rhombohedral Ca2I6NaTl (R3, no. 146) by r2SCAN+rVV10 → formation enthalpy -1.51 eV per atom